Q: What does SevenNet-l3i5 (machine-learned potential) give for CrTaTe₄ in Cmmm?
A: The heat of formation is -0.14 eV per atom.

Q: What does PET-MAD-S 1.6 (machine-learned potential) give for Ge₂Al₂Te₅ in P3̄m1 (remark: doubtful: it includes the strain energy of another functional's geometry)?
A: The heat of formation is -0.27 eV per atom.

Task: estimate the rSCAN result for CdHgTe₂ in R3m (remark: doubtful: it includes the strain energy of another functional's geometry).
Answer: heat of formation -0.37 eV per atom

Q: What does MACE-MPA-0 (machine-learned potential) give for In₃GaN₄ in P6₃mc?
A: The heat of formation is -0.10 eV per atom.